DFT results

cesium protactinium oxide (Cs$_{6}$PaO$_{6}$) [R-3]
functional: r2SCAN+rVV10
mean Bader basin volume (Cs): 34.2 Å³
mean Bader basin volume (Pa): 15.8 Å³
mean Bader basin volume (O): 16.4 Å³

platinum(II) sulfate [P4$_{2}$/m]
functional: r2SCAN
elastic constant (C16): 7.4 GPa